DFT results

Crystal  Theory  Remark  Reaction energy relative to isolated adsorbed species, without coadsorbate interactions [eV]
surface reaction cyclo[C(CH2CH3)(SiCl3)CHCHCHCH](ads) → EtCp(ads) + SiCl3(ads) on NiSi2(111) with Si termination  rev-vdW-DF2  not checked against measurements  -0.88